r2SCAN on HSE06 geometries predicts that a complex of a substitutional Al impurity at the Si site and a substitutional Sn impurity at the Si site in quartz (O2Si) (P3_221, No. 154) (charge 0, spin 1/2, about C1 symmetry, nucleus: O with 1 Si at 1.61 Å and 1 Al at 1.71 Å, 2.52 Å from the atom with the most spin) (remark: HSE06, which gave the structure, may spread the hole too far) has a ¹⁷O quadrupole coupling constant of 3.44 MHz and a ∫(ρ↑ − ρ↓) dV over the atom's Voronoi cell of 0.218 electrons.

r2SCAN on HSE06 geometries gives Ti on Hf's site in HfO2 (Pca21) (charge +2, spin 1, about C1 symmetry, nucleus: O with 3 Hf at 2.02 to 2.22 Å, 2.66 Å from the atom with the most spin) (remark: a lower, rearranged state exists; the electron may be partly the host's own) a ¹⁷O quadrupole coupling constant of 1.86 MHz and a ∫(ρ↑ − ρ↓) dV over the atom's Voronoi cell of 0.079 electrons.

r2SCAN on HSE06 geometries gives a substitutional Ru impurity at the Al site in corundum (Al2O3) (charge 0, spin 1/2, about C3 symmetry, nucleus: O with 4 Al at 1.84 to 1.99 Å, 4.38 Å from the atom with the most spin, mean of 3 alike) a ¹⁷O quadrupole coupling constant of 2.14 MHz and a ∫(ρ↑ − ρ↓) dV over the atom's Voronoi cell of 0.002 electrons.

r2SCAN on HSE06 geometries gives a complex of a substitutional Sr impurity at the Zr site and a missing O atom in baddeleyite (O2Zr) (charge -1, spin 1/2, on the O site with 3 Zr at a mean 2.09 Å, about C1 symmetry, nucleus: O with 4 Zr at 2.17 to 2.33 Å, 2.18 Å from the atom with the most spin) a ¹⁷O quadrupole coupling constant of 0.64 MHz and a ∫(ρ↑ − ρ↓) dV over the atom's Voronoi cell of 0.078 electrons.

r2SCAN on HSE06 geometries predicts that a complex of a substitutional F impurity at the O site and a substitutional Sr impurity at the La site in hexagonal La2O3 (charge +1, spin 1/2, on the O site with 6 La at a mean 2.73 Å, about C1 symmetry, nucleus: O with 5 La at 2.79 to 2.83 Å, 1 Sr at 2.83 Å and 6 O at 2.98 to 3.19 Å, with the most spin) (remark: a lower, rearranged state exists) has a ¹⁷O quadrupole coupling constant of -12.7 MHz and a ∫(ρ↑ − ρ↓) dV over the atom's Voronoi cell of 0.703 electrons.

r2SCAN on HSE06 geometries gives a complex of a substitutional Al impurity at the Ga site and a substitutional Be impurity at the Ga site in β-Ga2O3 (charge +1, spin 1, on the Ga site with 4 O at a mean 1.84 Å and the Ga site with 6 O at a mean 2.00 Å, about C1 symmetry, nucleus: O with 3 Ga at 1.87 to 1.98 Å, 4.65 Å from the atom with the most spin) a ¹⁷O quadrupole coupling constant of 1.13 MHz and a ∫(ρ↑ − ρ↓) dV over the atom's Voronoi cell of 0.236 electrons.

r2SCAN on HSE06 geometries gives a complex of a substitutional Sc impurity at the Hf site and a substitutional Sr impurity at the Hf site in HfO4Zr (Pc, No. 7) (polar orthorhombic phase, Hf and Zr in alternate (001) planes, charge 0, spin 1/2, about C1 symmetry, nucleus: O with 1 O at 2.08 Å, 1 Hf at 2.10 Å, 1 Zr at 2.12 Å and 1 Sr at 2.32 Å, with the most spin) (remark: a lower, rearranged state exists) a ¹⁷O quadrupole coupling constant of -9.07 MHz and a ∫(ρ↑ − ρ↓) dV over the atom's Voronoi cell of 0.569 electrons.

r2SCAN on HSE06 geometries predicts that N on O's site next to N on O's site in cubic Y2O3 (Ia-3) (charge +3, spin 1/2, about C1 symmetry, nucleus: O with 4 Y at 2.28 to 2.31 Å, 3.66 Å from the atom with the most spin) has a ¹⁷O quadrupole coupling constant of 1.02 MHz and a ∫(ρ↑ − ρ↓) dV over the atom's Voronoi cell of 0.016 electrons.

r2SCAN on HSE06 geometries gives Si on Hf's site next to Si on Hf's site in HfSiO4 (I41/amd) (charge -1, spin 1/2, about C1 symmetry, nucleus: O with 2 Si at 1.68 to 1.79 Å and 1 Hf at 2.27 Å, 1.79 Å from the atom with the most spin) (remark: this charge is never the stable one) a ¹⁷O quadrupole coupling constant of 4.43 MHz and a ∫(ρ↑ − ρ↓) dV over the atom's Voronoi cell of 0.049 electrons.

HSE gives a substitutional P impurity at the Si site in O4SiZr (I4_1/amd, No. 141) (charge -2, spin 1/2, about C1 symmetry, nucleus: O with 1 P at 1.83 Å and 2 Zr at 2.04 to 2.09 Å, 1.83 Å from the atom with the most spin) (remark: this charge is never the stable one; the sign means little, as η is near 1) a ¹⁷O quadrupole coupling constant of -2.88 MHz and an electric field gradient asymmetry parameter of 0.92.

r2SCAN on HSE06 geometries gives a complex of a substitutional O impurity at the N site and a substitutional Zr impurity at the Al site in AlN (charge +1, spin 1/2, about Cs symmetry, nucleus: O with 3 Al at 1.88 to 1.92 Å and 1 Zr at 2.20 Å, part of the defect, 2.2 Å from the atom with the most spin) a ¹⁷O quadrupole coupling constant of 1.64 MHz and a ∫(ρ↑ − ρ↓) dV over the atom's Voronoi cell of 0.066 electrons.